rhombohedral GaCr(BO₃)₂ (R3̄, rhombohedral) / r²SCAN / compression modulus 215 GPa
monoclinic ZrNi₃Zn₉ (C2/m, monoclinic) / r²SCAN / compression modulus 129 GPa
cubic Ce₃CmO₈ (Pm3̄m, cubic) / r²SCAN / compression modulus 187 GPa
monoclinic In₂HfSe₃ (C2/m, monoclinic) / r2SCAN+rVV10 / compression modulus 40 GPa
rhombohedral KNiCu₅AlAs₂ (R3m, rhombohedral) / r²SCAN / compression modulus 75 GPa
tetragonal Ni₂RhSi₆ (I4/mmm, tetragonal) / r²SCAN / compression modulus 172 GPa
orthorhombic Sr₅Sn₂P₆ (Pbam, orthorhombic) / r²SCAN / compression modulus 48 GPa
tetragonal TbThPd (P4₂/mcm, tetragonal) / r²SCAN / compression modulus 75 GPa
monoclinic InAlSe₂ (C2/c, monoclinic) / r2SCAN+rVV10 / compression modulus 24 GPa
cubic Y₆Al₂N (Fm3̄m, cubic) / r²SCAN / compression modulus 64 GPa
monoclinic Lu₃HfV₄O₁₂ (P2₁/m, monoclinic) / r2SCAN+U / compression modulus 197 GPa
Ti28N33 (Fmmm) / r²SCAN / compression modulus 255 GPa
rhombohedral RbFe(CO₃)(SeO₃) (R3, rhombohedral) / r2SCAN+U+rVV10 / compression modulus 48 GPa
cubic Na₃In₂V₃O₁₂ (Ia3̄d, cubic) / r²SCAN / compression modulus 78 GPa
triclinic Ba₅TaMo₄O₉F₂₁ (P1, triclinic) / r²SCAN / compression modulus 38 GPa
tetragonal Nb₅Se₄ (I4/m, tetragonal) / r2SCAN+rVV10 / compression modulus 128 GPa
tetragonal BaLa₂ZnSe₅ (I4/mcm, tetragonal) / r2SCAN+rVV10 / compression modulus 56 GPa
tetragonal TiNF (P4/mmm, tetragonal) / r2SCAN+rVV10 / compression modulus 226 GPa
tetragonal ZrP₂ (I4/mcm, tetragonal) / r²SCAN / compression modulus 134 GPa
Co2TaSbO6 (P-3) / r2SCAN+U+rVV10 / compression modulus 59 GPa
orthorhombic HfTi₂Si₆ (Cmcm, orthorhombic) / r²SCAN / compression modulus 133 GPa
tetragonal BeGa₂GeAs₄ (I4̄, tetragonal) / r2SCAN+rVV10 / compression modulus 77 GPa
tetragonal BaLa₂NiO₅ (P4/nmm, tetragonal) / r2SCAN+U / compression modulus 98 GPa
orthorhombic ScRhO₃ (Ibca, orthorhombic) / r²SCAN / compression modulus 199 GPa